When a 2D sheet of BiSbSe2Te (R3m) (2 layers) is calculated with r²SCAN+D3(BJ), the cleavage energy E_cl is 0.33 J/m².

We ran PBE on the neutral Si vacancy (site 5 of 5) in GeSi5N8 (Pm) (28-atom cell) and found that its net spin magnetization integrated over the cell is 1.989 μ_B and its maximum local spin moment is 0.346 μ_B.

We ran PBEsol on the (110) surface plane of Ti2ZrN3 (I4/mmm) (6.5 Å film) and found that its E_vac − E_F is 2.63 eV.

When Bi substituting for Hf (site 2 of 2) in Hf2GeSiO8 (I-4) (1 in 4) is calculated with PBEsol (remark: doubtful), the net spin magnetization integrated over the cell is 0.136 μ_B and the maximum local spin moment is 0.028 μ_B.

When a 2D sheet of PtPBr (P3m1) (1 layer) is calculated with PBE+D3(BJ) (remark: doubtful), the E_vac − E_CBM is 4.11 eV.

We ran PET-MAD-S 1.6 (machine-learned potential) on a neutral Al antisite on the Nb site in Al10AgCuNb2Ta2 (I4/mmm) (32-atom cell, from the pure elements) and found that its defect formation energy is 1.90 eV.

We ran PBE+D3 on the (11-20) surface plane of Cd5SSe2Te2 (R3m) (8.9 Å film) and found that its ionization potential is 5.37 eV.

We ran PBEsol on Fe2AlCo3 (P-3m1) and found that its electronic density of states near the Fermi level (within about 0.4 eV) is 0.527 states/eV per atom, its spin polarisation near the Fermi level is -22.69 %, its maximum local spin moment is 2.726 μ_B and its mixing energy relative to CoFe and CoAl in the Pm-3m structure is -11.11 meV per atom.

When In2AlBP4 (Cm) is calculated with PBEsol, the VRH shear modulus G is 41.49 GPa, the Hill Young's modulus E_H is 106.6 GPa, the VRH Poisson's ratio is 0.284, the theoretical Vickers hardness (H_v, empirical model) is 6.265 GPa, the longitudinal sound velocity v_l (polycrystalline) is 5.841 km/s and the polycrystalline transverse sound velocity is 3.208 km/s.

We ran PBE on a neutral Mg antisite on the Ga site in normal spinel magnesium gallate (28-atom cell) (remark: doubtful) and found that its computed widest DOS gap near the Fermi level E_F is 3.197 eV.

When the (110) surface plane of InCd (P4/nmm) (4.5 Å film) is calculated with PBE+D3, the E_vac − E_F is 4.12 eV.

We ran PET-OMat-S+D3(BJ) (machine-learned potential) on Ag2CuTeS3Cl (Cm) and found that its atomic volume is 22.4 Å³/atom.

We ran PBEsol on I incorporated on the S sublattice in a sheet of In6TeSe3S2 (1 in 6) (remark: doubtful) and found that its substitutional energy is 1.08 eV.

We ran LDA on neutral interstitial Al in GaAl2P3 (P3m1) (24-atom cell, from the pure elements) (remark: doubtful: it includes the strain energy of another functional's geometry) and found that its defect formation energy is 3.06 eV.

When the neutral Ta vacancy in NbTa2K3O9 (P-3m1) (30-atom cell) is calculated with RPBE, the net spin magnetization integrated over the cell is 5 μ_B and the maximum local spin moment is 0.870 μ_B.

We ran PW91 on the (111) surface plane of Cs2GeCl6 (cesium hexachlorogermanate) (Fm-3m) (5.9 Å film) (remark: doubtful: it includes the strain energy of another functional's geometry) and found that its surface energy γ is 0.05 J/m².

When the (010) surface of CoPtNi (Imm2) (7.3 Å film) is calculated with PBE, the mean nearest-neighbour (NN) spacing is 2.506 Å, the height difference between the highest and lowest nuclei in the film is 5.410 Å and the shortest interatomic distance d_min is 2.488 Å.

We ran PBEsol+D3(BJ) on Ca3As2O8 (R-3m) and found that its formation energy is -2.32 eV per atom. Experimentally, Ca3As2O8 (R3c) has a formation enthalpy of -3298.7 kJ/mol (single crystal, 298 K).

When the neutral Si vacancy (site 1 of 7) in SnSi7 (P3m1) (32-atom cell) is calculated with PBE, the electronic density of states near the Fermi level (within about 0.4 eV) is 0.159 states/eV per atom.

We ran r2SCAN on Ga incorporated on the In sublattice in InMo3Se3 (P63/m) (1 in 4) and found that its computed energy separation between the highest filled and lowest empty states is 0.000 eV.

When the (100) surface of LaPd2Sb2 (P4/nmm) (4.6 Å film) is calculated with PBEsol, the electronic density of states near the Fermi level (within about 0.2 eV) is 0.558 states/eV per atom.

We ran PBE on a neutral Al antisite on the P site (next to 4 Ga) in AlGa4P5 (Imm2) (30-atom cell, from the pure elements) and found that its defect formation energy is 3.02 eV.

We ran PBE on the (11-20) surface plane of delafossite CuLaO2 (5.8 Å film) and found that its ionization potential is 3.31 eV.

We ran PBE on the neutral Ge vacancy (site 3 of 4) in Sn3SiGe4 (P3m1) (32-atom cell) and found that its mean radial displacement of the defect's first coordination shell (positive outward) is -0.308 Å and its maximum host-atom displacement is 0.608 Å.

When a 2D sheet of TiZrSeS5 (Pm) (2 layers) is calculated with PET-OMAD-S+D3(BJ) (machine-learned potential), the cleavage energy E_cl is 0.66 J/m².

When NaHS (sodium bisulfide) (P21/m) is calculated with HSE06, the computed band-gap energy is 4.39 eV.

We ran PBEsol on a neutral Sc antisite on the In site in InSc2YN4 (I-4m2) (32-atom cell, from the pure elements) (remark: doubtful: it includes the strain energy of another functional's geometry) and found that its defect formation energy is -4.39 eV.

When wollastonite (calcium metasilicate) (P-1) is calculated with r²SCAN+rVV10 (remark: doubtful: it includes the strain energy of another functional's geometry), the formation energy is -3.35 eV per atom. As measured, it has a formation enthalpy of -377.9 kcal/mol (wollastonite, 298 K).

We ran PBE+D3 on the (10-10) surface plane of hexagonal diamond tin (11.9 Å film, hydrogen-capped) and found that its ionization potential is 4.42 eV.

When TiZr2HfS6O2 (C2) is calculated with r2SCAN (remark: doubtful), the electron effective mass is 3.19 m₀.

When Mo incorporated on the W sublattice in C11b tungsten disilicide (under -0.5% of biaxial strain in the (001) plane, 1 in 9) is calculated with PBEsol, the substitutional energy is -0.49 eV.

When the (111) surface plane of vacancy-ordered double perovskite cesium hexaiodostannate(IV) (6.7 Å film) is calculated with PBEsol, the surface energy γ is 0.06 J/m².